Mo(100) covered with a layer of atomic F, 10.1 × 10¹⁴ F atoms/cm² by BEEF-vdW on rescaled rev-vdW-DF2 geometries (remark: the same calculation in rev-vdW-DF2 missed its lab check on pure metals) => mean E$_{ads}$ per F from HF(g) with release of ½ H$_{2}$(g), negative for exothermic adsorption -1.56 eV
Cu(111) covered with a layer of atomic F, 5.9 × 10¹⁴ F atoms/cm² by BEEF-vdW on rescaled rev-vdW-DF2 geometries (remark: the same calculation in rev-vdW-DF2 missed its lab check on pure metals) => mean E$_{ads}$ per F from HF(g) with release of ½ H$_{2}$(g), negative for exothermic adsorption -0.24 eV